DFT results

We ran PET-OMat-S (machine-learned potential) on AlPt₂SbZr₂ [I-42d, No. 122] (constrained to the Zr₂Ni₂AlSb lattice) (remark: without LO-TO splitting) and found that its highest optical phonon frequency at Γ is 365 1/cm.
When ordered Mg₀.₅Cd₀.₂₅Zn₀.₂₅O [Cm, No. 8] is calculated with r2SCAN+D3(BJ)-ATM, the cell volume per atom is 12.7 Å³ per atom.